DFT results

formula, symmetry, case, theory, longest distance from Si to its first shell of neighbours [Å], strain normal to the (001) plane [%]
SnGe2C3Si2, P1, +1.2% biaxial strain in the (001) plane, HSE06, 1.984, -0.928
MgSiO3 post-perovskite, Cmcm, -2% biaxial strain in the (001) plane, HSE06, 1.796, 0.820